{"compound": "Sr7Mn4O13", "space_group": "No. 14", "method": "r²SCAN+U and HSE06", "electronic permittivity": 4.01, "ionic permittivity": 10.7, "refractive index": 2.00, "birefringence": 0.115, "reflectance below the gap": 0.111, "electronic polarisability [Å³ per formula unit]": 40.4}
{"compound": "Na2Cd(SO4)2", "space_group": "No. 15", "method": "r2SCAN meta-GGA", "electronic permittivity": 2.52, "ionic permittivity": 5.99, "refractive index": 1.59, "birefringence": 0.027, "reflectance below the gap": 0.052, "electronic polarisability [Å³ per formula unit]": 13.0}
{"compound": "Sr2CuFeO3S", "space_group": "No. 129", "method": "r²SCAN and PBEsol+U", "electronic permittivity": 6.32, "ionic permittivity": 11.7, "refractive index": 2.51, "birefringence": 0.218, "reflectance below the gap": 0.185, "electronic polarisability [Å³ per formula unit]": 18.1}
{"compound": "olivine MgMnSiO4", "method": "HSE06 hybrid DFT", "electronic permittivity": 2.95, "refractive index": 1.72, "birefringence": 0.006, "reflectance below the gap": 0.070, "electronic polarisability [Å³ per formula unit]": 7.28}
{"compound": "ordered inverse spinel Mn2TiO4", "method": "r²SCAN+U and HSE06", "electronic permittivity": 4.57, "ionic permittivity": 14.5, "refractive index": 2.14, "birefringence": 0.007, "reflectance below the gap": 0.132, "electronic polarisability [Å³ per formula unit]": 10.6}
{"compound": "AgP3Se6", "space_group": "No. 5", "method": "r²SCAN and r²SCAN+rVV10", "electronic permittivity": 10.1, "ionic permittivity": 31.0, "refractive index": 3.17, "birefringence": 0.979, "reflectance below the gap": 0.271, "electronic polarisability [Å³ per formula unit]": 42.9}
{"compound": "CoGaTeO6", "space_group": "No. 102", "method": "HSE06 hybrid DFT", "electronic permittivity": 4.72, "refractive index": 2.17, "birefringence": 0.165, "reflectance below the gap": 0.137, "electronic polarisability [Å³ per formula unit]": 11.9}
{"compound": "BiCoF6", "space_group": "No. 2", "method": "HSE06 hybrid DFT", "electronic permittivity": 2.90, "refractive index": 1.70, "birefringence": 0.067, "reflectance below the gap": 0.068, "electronic polarisability [Å³ per formula unit]": 10.9}
{"compound": "In8Te12S3", "space_group": "No. 15", "method": "r²SCAN and r²SCAN+rVV10", "remark": "has imaginary modes", "electronic permittivity": 11.1, "refractive index": 3.33, "birefringence": 0.149, "reflectance below the gap": 0.289, "electronic polarisability [Å³ per formula unit]": 137, "highest polar longitudinal frequency [cm-1]": 307}
{"compound": "SrZrN2", "space_group": "R-3m", "method": "HSE06 hybrid DFT", "electronic permittivity": 7.80, "refractive index": 2.79, "birefringence": 0.201, "reflectance below the gap": 0.223, "electronic polarisability [Å³ per formula unit]": 9.65}
{"compound": "Ba3MgRu2O9", "space_group": "No. 194", "method": "HSE06 hybrid DFT", "electronic permittivity": 4.82, "refractive index": 2.20, "birefringence": 0.198, "reflectance below the gap": 0.140, "electronic polarisability [Å³ per formula unit]": 27.3}
{"compound": "Pb5Zr4TiO15", "space_group": "Cm", "method": "r2SCAN meta-GGA", "electronic permittivity": 5.54, "ionic permittivity": 43.1, "refractive index": 2.35, "birefringence": 0.086, "reflectance below the gap": 0.163, "electronic polarisability [Å³ per formula unit]": 51.7}